[HSE06, on the structure from r2SCAN, of the electrons alone, at long wavelengths] LuZrF7 (#4): refractive index in HSE06 = 1.475, birefringence in HSE06 = 0.012
[HSE06, on the structure from r2SCANh, of the electrons alone, at long wavelengths] K2Cd(TeO3)2 (#166): refractive index in HSE06 = 1.760, birefringence in HSE06 = 0.203
[HSE06, on the structure from r2SCAN, of the electrons alone, at long wavelengths] KNaSiF6 (#146): refractive index in HSE06 = 1.332, birefringence in HSE06 = 0.002
[HSE06, on the structure from r2SCAN, of the electrons alone, at long wavelengths] K3Lu(PO4)2 (#164): refractive index in HSE06 = 1.597, birefringence in HSE06 = 0.019
[HSE06, on the structure from r2SCAN, of the electrons alone, at long wavelengths] Nd2Ti2O5S2 (I4/mmm): refractive index in HSE06 = 2.376, birefringence in HSE06 = 0.001
[HSE06, on the structure from r2SCAN+rVV10, of the electrons alone, at long wavelengths] KTlO (#12): refractive index in HSE06 = 2.134, birefringence in HSE06 = 0.253
[HSE06, on the structure from r2SCANh, of the electrons alone, at long wavelengths] K2HfAs2O6 (#166): refractive index in HSE06 = 1.807, birefringence in HSE06 = 0.249
[HSE06, on the structure from r2SCAN, of the electrons alone, at long wavelengths] HfRe2O9 (#115): refractive index in HSE06 = 1.712, birefringence in HSE06 = 0.081